* CdLiTe2Tl [C2/m]: r²SCAN+rVV10 energy offset between the first and second valence bands 0.17 eV
* Cr2BrCl3 [Pm]: HSE06 largest magnitude of the magnetisation integrated over one Cr-centred atomic sphere 3.46 Bohr magnetons
* AgSn5 [Cmmm]: r2SCAN lightness in the CIE L*a*b* color space 93, a* (CIELAB colour) 0.00, CIELAB b* 1, CIELAB chroma C* 1
* CoMn2O24P6V3 [P1]: r²SCAN+U nearest-neighbour P–O distance 1.48 Å, nearest-neighbour V–O distance 1.84 Å, nearest-neighbour Co–O distance 1.98 Å, nearest-neighbour Mn–O distance 2.15 Å